Simulation summary

Within PBEsol, the (010) surface of MgV2O6 (C2/m) (6.9 Å film) is found to have a VBM depth below vacuum of 7.55 eV.
Within HSE06, a two-dimensional (2D) nanosheet of MgO3Ti is found to have a VBM depth below vacuum of 6.17 eV.
Within revPBE, a slab model of the (001) surface of InN3Sc2 (about 10 Å thick ({110} on the underlying cubic axes)) is found to have a VBM depth below vacuum of 3.32 eV.
Within HSE06@PBE, monoclinic HfO2(0 0 1) surface (10.5 Å film) is found to have a VBM depth below vacuum of 8.45 eV.
trigonal ordered Cd0.5Zn0.5Se(11-20) surface (P3m1, #156) (4.1 Å film) was studied in PBEsol, where its VBM depth below vacuum equals 5.99 eV.
The (100) surface of GeSi2N4 (P21/m) (13.5 Å film) was studied in SCAN, where its VBM depth below vacuum equals 7.12 eV.
Within PBEsol, rhombohedral ordered CdS0.6Se0.4(11-20) surface (R3m, #160) (8.4 Å film) is found to have a VBM depth below vacuum of 5.86 eV.
Within r²SCAN+rVV10, monoclinic NbO5V(0 1 0) surface (Cm, #8) (9.2 Å film) is found to have a VBM depth below vacuum of 7.02 eV.
Within PBEsol, the (110) surface of zinc-blende InAs (F-43m) (4.3 Å film) is found to have a VBM depth below vacuum of 5.11 eV. Experiment gives it an ionisation energy of 5.31 eV (single crystal, (110) face, 2.5e+15 carriers per cm³, 300 K, photoelectric emission).
Within PBE, B1 NSc(0 0 1) surface (11.3 Å film) is found to have a VBM depth below vacuum of 3.56 eV.
rhombohedral ordered In0.4Ga0.2Al0.4P(11-20) surface (R3m, #160) (8.0 Å film) was studied in r2SCAN, where its VBM depth below vacuum equals 5.72 eV.
The (110) surface of chalcopyrite BeSnAs2 (I-42d) (15.8 Å film) was studied in r2SCAN, where its VBM depth below vacuum equals 5.12 eV.
Within LDA, zircon-type HfO4Si(1 1 0) surface (4.6 Å film) is found to have a VBM depth below vacuum of 8.10 eV.
The (0001) surface of alpha-quartz GeO2 (P3221) (11.4 Å film) was studied in PBE+D3(BJ), where its VBM depth below vacuum equals 8.24 eV.
The (11-20) surface of CdAs2O6 (P-31m) (9.8 Å film) was studied in PBE, where its VBM depth below vacuum equals 7.60 eV.
Within PBE, a sheet of WSeTe (P63mc) (2 layers) (remark: doubtful) is found to have a VBM depth below vacuum of 5.29 eV.